Computed values

formula & space group & case & functional & remark & result \\
\hline
bare Co(0001) & - & Mo atom (in Cl2Mo; bonded to 2 Cl, and to 4 Co of the surface) of the adsorbed product of the step MoCl3* → MoCl2* + Cl* (earlier: MoCl5 dissociates at its bond to Cl, then the fragment gives Cl to the face), coverage 1.19 per nm² & r2SCAN on r2SCAN+rVV10 geometries & the product may have lower forms & Bader charge on Mo in the ground state 0.98 e; Mo local magnetic moment (spin part, ground state) -0.45 Bohr magnetons \\
additional molybdenum atom in the amorphous As$_2$Se$_3$ matrix & - & charge q = 0, average of all cells & DFT-r2SCAN & a learned potential made the glass; the guest binds to a flaw of the glass in some cells & Q$_{Bader}$(Mo) at the initial minimum of the migration path 1.12 e; net spin moment at the initial site of the migration path 0.0 Bohr magnetons; first-neighbor distance of Mo at the starting point of the migration path 2.28 angstrom; strain energy of the glass in the initial state of migration 3.65 eV \\
additional molybdenum atom in the amorphous CaMgSi$_2$O$_6$ matrix & - & charge state q = +2, lowest-energy site per supercell, averaged over supercells & DFT-r2SCAN & a learned potential made the glass & q$_{Bader}$(Mo) 1.58 e; net magnetic moment (spin) 3 Bohr magnetons \\
Au & Fm$\bar{3}$m & molybdenum at a substitutional site (MoAu) & DFT-r2SCAN & - & Mo Bader charge 1.09 e; Mo site moment, m(Mo) 2.49 Bohr magnetons; trace of the relaxation volume tensor 0.5 Å³; shortest molybdenum-gold distance 2.89 angstrom \\
GaN(0001) with 75% OH and 25% H$_2$O on the top-layer Ga sites & - & Mo atom (in F6Mo; bonded to 6 F, and to O of the surface) of reacted MoF6 (turned into F6MoO (with O from the slab, on Ga)), areal coverage of 0.95 per square nanometer & r2SCAN on r2SCAN+rVV10 geometries & the slab has an unscreened polarization field; the surface is metastable, as it has a lower form; other products may be lower; less sure, as electrons probably drifted into a level that the hole pulls down & q$_{Bader}$(Mo) with the core hole (hole charge included) 2.74 e; change in adsorbate Bader electron population from the ground state to the core-hole state (overestimates electron transfer) 0.65 \\
hydroxylated monoclinic ZrO2(-111), with 4.5 bridging OH per nm² & - & Mo atom (bonded to O and 4 Cl, and to 2 O of the surface) of intact adsorbed MoOCl4, coverage 0.75 per nm² & r2SCAN on r2SCAN+rVV10 geometries & a bond of the surface opens & Bader charge on Mo in the ground state 2.49 e \\
bare Ir(111) & - & Mo atom (in Cl2MoO; bonded to O and 2 Cl, and to 2 Ir of the surface) of the adsorbed product of the step MoO2Cl2 → MoOCl2* + O*, coverage 0.98 per nm² & r2SCAN on r2SCAN+rVV10 geometries & the product may have lower forms & Bader charge on Mo in the ground state 1.79 e; q$_{Bader}$(Mo) with the core hole (hole charge included) 1.33 e; change in adsorbate Bader electron population from the ground state to the core-hole state (overestimates electron transfer) 1.25 \\
distorted cubic TaN(100) without adsorbates & - & Mo atom (bonded to 5 Cl, and to N and 2 Ta of the surface) of intact adsorbed MoCl5, areal coverage of 0.65 per square nanometer & r2SCAN on r2SCAN+rVV10 geometries & the thin slab distorts; the surface is metastable, as it has a lower form; may be in another magnetic state & Bader charge on Mo in the ground state 1.31 e; q$_{Bader}$(Mo) with the core hole (hole charge included) 0.95 e; change in adsorbate Bader electron population from the ground state to the core-hole state (overestimates electron transfer) 1.17 \\